tetragonal lanthanum lutetium sulfide (LaLuS$_2$) (P4/mmm) | PBEsol | bulk modulus K 98 GPa
alpha-TiPt, -1% equibiaxial strain in (001) | EAM (force field) | total energy per atom referenced to zero strain 2.075 meV per atom | average in-plane stress (σ$_{xx}$ + σ$_{yy}$)/2 (tensile > 0) -2.064 GPa
HgPO2I (P21/m) | LDA | E$_{form}$ -1.1 eV atom⁻¹
Hf2ZrSSe5 (P3m1) | rVV10 | mean atomic volume 25 A^3/atom
hexagonal intermetallic LaAg$_2$Al$_3$ (P6/mmm) | LDA | mean atomic volume 19 A^3/atom
AcAg2BSe2S2 (C2) | DD-PBE0 | calculated electronic band gap 1.2 eV
Te (P3121), +1% uniaxial strain along [0001] | r²SCAN | total energy per atom referenced to zero strain 0.445 meV per atom | uniaxial tensile stress (negative in compression) 0.394 GPa
tetragonal intermetallic LaAuZn$_2$Ga (I-4m2) | rMS-RPBEl | mean atomic volume 20 A^3/atom
monoclinic Ag$_2$HgSiS$_3$Se (Cm) | GW (G0W0 from PBE) | calculated minimum direct band gap 1.163 eV
Ga4GeBi2Se (I-42m) | SevenNet-0 (machine-learned potential) | G$_{Hill}$ 11.49 GPa | E$_{VRH}$ 31.01 GPa | C$_{11}$ 45.04 GPa | C$_{12}$ 28.42 GPa | C$_{13}$ 27.90 GPa | C$_{33}$ 50.49 GPa
trigonal lithium ruthenium fluoride (LiRuF$_6$) (P312), +1% equibiaxial strain in (11-20) | CHGNet 0.3.0 (machine-learned potential) | total energy per atom referenced to zero strain 0.382 meV per atom | average in-plane stress (σ$_{xx}$ + σ$_{yy}$)/2 (tensile > 0) 0.460 GPa
hexagonal palladium boride (Pd$_2$B) (P6$_3$/mmc) | PBEsol (remark: doubtful; without LO-TO splitting) | maximum zone-center phonon frequency (no LO-TO splitting) 570 1/cm
rhombohedral tin chloride (SnCl$_3$) (R-3) | HSE06+D3 | calculated minimum direct band gap 3.991 eV
Cd2SeTe (Pmm2) | LDA | calculated minimum direct band gap 0.234 eV
BeZn2CdSe4 (P-42m) | PBEsol | total (electronic + ionic) dielectric constant 10
orthorhombic intermetallic La$_2$CuNi$_2$ (Immm) | PET-OMat-S (machine-learned potential) | lowest zone-centre optic mode frequency (negative when imaginary) 83.07 1/cm